rev-vdW-DF2 predicts that an adlayer of Cp on Si-terminated HfSi(210) (axes b < c < a) (slab cell with a surface area of 1.07 nm²) (remark: not checked against measurements) has a mean formation energy per adsorbate (0.9 per nm², against CH4(g) and H2(g)) of 4.41 eV, a mean formation energy per adsorbate (1.9 per nm², against CH4(g) and H2(g)) of 4.45 eV, a mean formation energy per adsorbate (2.8 per nm², against CH4(g) and H2(g)) of 4.57 eV and a mean formation energy per adsorbate (3.7 per nm², against CH4(g) and H2(g)) of 4.73 eV. optB88-vdW//rev-vdW-DF2 gives atomic I adlayer on Ru(0001) (slab cell with a surface area of 1.02 nm²) a mean formation energy per adsorbate (1.0 per nm², against I2(g)) of -2.51 eV, a mean formation energy per adsorbate (2.0 per nm², against I2(g)) of -2.51 eV, a mean formation energy per adsorbate (2.9 per nm², against I2(g)) of -2.51 eV, a mean formation energy per adsorbate (3.9 per nm², against I2(g)) of -2.50 eV, a mean formation energy per adsorbate (4.9 per nm², against I2(g)) of -2.41 eV and a mean formation energy per adsorbate (5.9 per nm², against I2(g)) of -2.26 eV. optB88-vdW//rev-vdW-DF2 gives an overlayer of CH3C on Si-terminated Mo3Si(110) (slab cell with a surface area of 1.35 nm²) (remark: not checked against measurements) a mean formation energy per adsorbate (0.7 per nm², against CH4(g) and H2(g)) of 1.81 eV, a mean formation energy per adsorbate (3.0 per nm², against CH4(g) and H2(g)) of 1.78 eV, a mean formation energy per adsorbate (4.4 per nm², against CH4(g) and H2(g)) of 1.85 eV, a mean formation energy per adsorbate (5.9 per nm², against CH4(g) and H2(g)) of 1.92 eV, a mean formation energy per adsorbate (7.4 per nm², against CH4(g) and H2(g)) of 1.99 eV and a mean formation energy per adsorbate (8.9 per nm², against CH4(g) and H2(g)) of 2.15 eV. optB88-vdW//rev-vdW-DF2 predicts that layer of N adatoms on the Si-terminated (111) surface of C54-phase TiSi2 (slab cell with a surface area of 1.36 nm²) (remark: not checked against measurements; the surface itself rearranges; at best metastable in rev-vdW-DF2; lies above a mixture of thinner and denser layers in rev-vdW-DF2) has a mean formation energy per adsorbate (11.0 per nm², against N2(g)) of -1.23 eV. r2SCAN+rVV10//rev-vdW-DF2 gives an acac overlayer on the mixed Al/Sc termination of Al3Sc(111) (2.03 nm² cell, acac: acetylacetonate) (remark: not checked against measurements) a mean formation energy per adsorbate (3.9 per nm², against CH4(g), H2O(g) and H2(g)) of 4.24 eV. optB88-vdW//rev-vdW-DF2 gives N/NiSi2(111) adlayer system with atomic N on the Si termination (slab cell with a surface area of 1.15 nm²) (remark: not checked against measurements; the surface itself rearranges; may be far too high, as forms that rebuild the surface were set aside) a mean formation energy per adsorbate (9.5 per nm², against N2(g)) of -0.33 eV. rev-vdW-DF2 predicts that an adlayer of RuCp on Al-terminated RuAl(100) (slab cell with a surface area of 1.61 nm²) (remark: not checked against measurements; a forced packing, past saturation; the program warned about an electronic state) has a mean formation energy per adsorbate (5.6 per nm², against Ru(s), CH4(g) and H2(g)) of 6.69 eV. optB88-vdW//rev-vdW-DF2 gives an adlayer of atomic F on Ni/Si-terminated NiSi(111) (1.16 nm² cell) (remark: not checked against measurements; the surface itself rearranges; at best metastable in rev-vdW-DF2; may be far too high, as forms that rebuild the surface were set aside) a mean formation energy per adsorbate (14.7 per nm², against F2(g)) of -3.67 eV. r2SCAN+rVV10//rev-vdW-DF2 predicts that N/γ-TiAl(110) (Al-terminated) (slab cell with a surface area of 1.37 nm²) (remark: not checked against measurements; the surface itself rearranges; lies above a mixture of thinner and denser layers in rev-vdW-DF2; may be far too high, as forms that rebuild the surface were set aside; the slab's lower magnetic state isn't used) has a mean formation energy per adsorbate (11.0 per nm², against N2(g)) of -1.82 eV, a mean formation energy per adsorbate (11.7 per nm², against N2(g)) of -1.84 eV and a mean formation energy per adsorbate (13.9 per nm², against N2(g)) of -1.88 eV. r2SCAN+rVV10//rev-vdW-DF2 predicts that an adlayer of Al(CH3) on Al-terminated θ-CuAl2(001) (1.46 nm² cell) (remark: not checked against measurements; the surface itself rearranges) has a mean formation energy per adsorbate (5.5 per nm², against Al(s), CH4(g) and H2(g)) of 0.15 eV, a mean formation energy per adsorbate (6.8 per nm², against Al(s), CH4(g) and H2(g)) of 0.17 eV, a mean formation energy per adsorbate (8.2 per nm², against Al(s), CH4(g) and H2(g)) of 0.25 eV and a mean formation energy per adsorbate (8.9 per nm², against Al(s), CH4(g) and H2(g)) of 0.34 eV. rev-vdW-DF2 predicts that atomic I adlayer on Al/Ir-terminated IrAl(110) (slab cell with a surface area of 1.02 nm²) (remark: not checked against measurements) has a mean formation energy per adsorbate (1.0 per nm², against I2(g)) of -1.81 eV, a mean formation energy per adsorbate (2.0 per nm², against I2(g)) of -1.87 eV, a mean formation energy per adsorbate (2.9 per nm², against I2(g)) of -1.87 eV, a mean formation energy per adsorbate (3.9 per nm², against I2(g)) of -1.90 eV, a mean formation energy per adsorbate (4.9 per nm², against I2(g)) of -1.75 eV and a mean formation energy per adsorbate (5.9 per nm², against I2(g)) of -1.66 eV. rev-vdW-DF2 gives atomic C adlayer on Al/Co-terminated CoAl(110) (slab cell with a surface area of 0.91 nm²) (remark: not checked against measurements) a mean formation energy per adsorbate (1.1 per nm², against CH4(g) and H2(g)) of 1.47 eV, a mean formation energy per adsorbate (4.4 per nm², against CH4(g) and H2(g)) of 1.63 eV, a mean formation energy per adsorbate (5.5 per nm², against CH4(g) and H2(g)) of 1.91 eV and a mean formation energy per adsorbate (6.6 per nm², against CH4(g) and H2(g)) of 2.10 eV. r2SCAN+rVV10//rev-vdW-DF2 gives an adsorbed layer of N,N'-dimethylacetamidinate (Me-amd) ligands on rhodium (111) (1.57 nm² cell, Me-amd: N,N'-dimethylacetamidinate) (remark: not checked against measurements; the slab's lower magnetic state isn't used) a mean formation energy per adsorbate (0.6 per nm², against CH4(g), NH3(g) and H2(g)) of 3.26 eV, a mean formation energy per adsorbate (1.3 per nm², against CH4(g), NH3(g) and H2(g)) of 3.31 eV, a mean formation energy per adsorbate (1.9 per nm², against CH4(g), NH3(g) and H2(g)) of 3.34 eV, a mean formation energy per adsorbate (2.5 per nm², against CH4(g), NH3(g) and H2(g)) of 3.38 eV, a mean formation energy per adsorbate (3.2 per nm², against CH4(g), NH3(g) and H2(g)) of 3.50 eV and a mean formation energy per adsorbate (3.8 per nm², against CH4(g), NH3(g) and H2(g)) of 3.73 eV. RPBE//rev-vdW-DF2 gives atomic C adlayer on Co/Si-terminated CoSi2(110) (slab cell with a surface area of 1.21 nm²) (remark: not checked against measurements; the surface itself rearranges; may be far too high, as forms that rebuild the surface were set aside) a mean formation energy per adsorbate (7.4 per nm², against CH4(g) and H2(g)) of 2.82 eV and a mean formation energy per adsorbate (8.2 per nm², against CH4(g) and H2(g)) of 2.82 eV. r2SCAN+rVV10//rev-vdW-DF2 gives an overlayer of (CH3)3CN on Si-terminated Mo5Si3(110) (slab cell with a surface area of 1.01 nm²) (remark: not checked against measurements) a mean formation energy per adsorbate (1.0 per nm², against CH4(g), NH3(g) and H2(g)) of 1.79 eV, a mean formation energy per adsorbate (2.0 per nm², against CH4(g), NH3(g) and H2(g)) of 1.79 eV, a mean formation energy per adsorbate (3.0 per nm², against CH4(g), NH3(g) and H2(g)) of 2.11 eV and a mean formation energy per adsorbate (4.0 per nm², against CH4(g), NH3(g) and H2(g)) of 2.33 eV. rev-vdW-DF2 predicts that C/TaSi2(10-12) adlayer system with atomic C on the Si termination (slab cell with a surface area of 1.53 nm²) (remark: not checked against measurements; the surface itself rearranges; lies above a mixture of thinner and denser layers in rev-vdW-DF2) has a mean formation energy per adsorbate (7.9 per nm², against CH4(g) and H2(g)) of 2.08 eV and a mean formation energy per adsorbate (9.8 per nm², against CH4(g) and H2(g)) of 2.11 eV.